CaFI/CdI2 vdW heterojunction / r²SCAN+rVV10 with HSE06 band edges (remark: this method failed a lab check: barrier for holes) / valence-band offset (bottom layer minus the top layer): 0.371 eV
MgPSe3/ZrNI vdW heterojunction / r²SCAN+rVV10 with HSE06 band edges (remark: this method failed a lab check: barrier for holes) / valence-band offset (bottom layer minus the top layer): 1.21 eV
BiOCl/PtS2 vdW heterojunction / r²SCAN+rVV10 with HSE06 band edges (remark: this method failed a lab check: barrier for holes) / valence-band offset (bottom layer minus the top layer): 1.30 eV
MgI2/MoSeTe vdW heterojunction / r²SCAN+rVV10 with HSE06 band edges (remark: this method failed a lab check: barrier for holes) / valence-band offset (bottom layer minus the top layer): 1.80 eV
InSe/MoxW1−xS2 (x = 0.5) vdW heterojunction / r²SCAN+rVV10 with HSE06 band edges (remark: this method failed a lab check: barrier for holes) / valence-band offset (bottom layer minus the top layer): 0.368 eV
MgAl2S4/HfSeS vdW heterojunction / r²SCAN+rVV10 with HSE06 band edges (remark: this method failed a lab check: barrier for holes) / valence-band offset (bottom layer minus the top layer): -0.208 eV
HfSSe/MoTeS vdW heterojunction / r²SCAN+rVV10 with HSE06 band edges (remark: this method failed a lab check: barrier for holes) / valence-band offset (bottom layer minus the top layer): -0.0298 eV
MoSi2N4/Sb2Te2Se vdW heterojunction / r²SCAN+rVV10 with HSE06 band edges (remark: this method failed a lab check: barrier for holes) / valence-band offset (bottom layer minus the top layer): 0.832 eV
MoSe2/PbI2 vdW heterojunction / r²SCAN+rVV10 with HSE06 band edges (remark: this method failed a lab check: barrier for holes) / valence-band offset (bottom layer minus the top layer): -1.18 eV
AlOCl/PdSe2 vdW heterojunction / r²SCAN+rVV10 with HSE06 band edges (remark: this method failed a lab check: barrier for holes) / valence-band offset (bottom layer minus the top layer): 2.95 eV
WS2/WSTe vdW heterojunction / r²SCAN+rVV10 with HSE06 band edges (remark: this method failed a lab check: barrier for holes) / valence-band offset (bottom layer minus the top layer): 1.18 eV
MoS2/WSi2N4 vdW heterojunction / r²SCAN+rVV10 with HSE06 band edges (remark: this method failed a lab check: barrier for holes) / valence-band offset (bottom layer minus the top layer): 0.526 eV
ZrS3 on SnSe2 / r²SCAN+rVV10 with HSE06 band edges (remark: this method failed a lab check: barrier for holes) / valence-band offset (bottom layer minus the top layer): 0.174 eV
MoSSe/GeS vdW heterojunction / r²SCAN+rVV10 with HSE06 band edges (remark: this method failed a lab check: barrier for holes) / valence-band offset (bottom layer minus the top layer): 0.0760 eV
WSTe/GeSe vdW heterojunction / r²SCAN+rVV10 with HSE06 band edges (remark: this method failed a lab check: barrier for holes) / valence-band offset (bottom layer minus the top layer): -0.309 eV
MoSi2N4 on HfS2 / r²SCAN+rVV10 with HSE06 band edges (remark: this method failed a lab check: barrier for holes) / valence-band offset (bottom layer minus the top layer): -0.940 eV